Computed values

crystal  method  remark  result
Pbca ZnAs(010) on R-3m Sr3V2O8(01-12)  r2SCAN+rVV10 with HSE06 band edges  -  valence offset (film less substrate) 3.43 eV; conduction offset (film less substrate) -0.90 eV
tetragonal ZnGeP2(101)/tetragonal CuGaS2(101) interface, coincidence cell 2  r2SCAN+rVV10 with dielectric-dependent hybrid r2SCAN band edges  this method missed its lab check  valence offset (film less substrate) 0.45 eV; conduction offset (film less substrate) 0.04 eV
rhombohedral YOF(0001)/hexagonal ZnS(0001)A [4H polytype] interface  r2SCAN+rVV10 with HSE06 band edges  -  valence offset (film less substrate) -1.78 eV; conduction offset (film less substrate) 1.44 eV
tetragonal Sr2ZnN2(001)/cubic Sr3BiN(100) interface  r2SCAN+rVV10 with HSE06 band edges  this method missed its lab check  valence offset (film less substrate) -0.47 eV
tetragonal MgGeP2(101)/tetragonal AgGaSe2(101) interface, coincidence cell 3  HSE06  this method missed its lab check  valence offset (film less substrate) -0.12 eV
cubic C(100)/cubic MgSe2(100) interface  r2SCAN+rVV10 with HSE06 band edges  -  valence offset (film less substrate) -0.43 eV; conduction offset (film less substrate) 2.25 eV
cubic Ge(110)/cubic Ca3BiN(110) interface  r2SCAN+rVV10 with HSE06 band edges  this method missed its lab check  valence offset (film less substrate) 0.07 eV
tetragonal BaTiO3(100)/cubic Cu3VSe4(100) interface  r2SCAN+rVV10 with HSE06 band edges  -  valence offset (film less substrate) -1.62 eV; conduction offset (film less substrate) -0.03 eV